DFT results

compound & symmetry & system & method & lowest optical phonon at the zone centre (negative if imaginary) [cm⁻¹] & mean electronic relative permittivity & long-wavelength refractive index (mean over directions) \\
\hline
Ag$_{4}$TeS$_{7}$ & P1 & (001) biaxial strain, ε = +1.2% & r²SCAN & 24.58 & 7.259 & 2.694 \\